Simulation summary

H6SiC3ONF5 [Pnma] | r2SCAN meta-GGA | mass per unit volume 1.64 g cm⁻³ | energy above the lowest-energy combination of other phases 477 meV per atom | energy of cohesion 4.23 eV per atom
(0 2 1)-oriented CuPtPd2 surface [Cmmm, No. 65] | r2SCAN meta-GGA | vacuum work function 5.25 eV
IrBiO4 [P21/c, No. 14] | r2SCAN meta-GGA (remark: the magnetic order is undecided) | maximum local moment m_max 0.39 μ_B | magnetization 0.00 T | absolute spin polarisation at the Fermi level 0.00 % | ferromagnetic stabilization energy relative to the lowest competing magnetic order -3 meV per magnetic atom
SbAsSe3 [Pnma] | AMSET (on r²SCAN's bands) | μ_e in the photovoltaic cell 174.3 cm²/Vs | hole mobility (μ_h) of the cell's absorber 16.2 cm²/Vs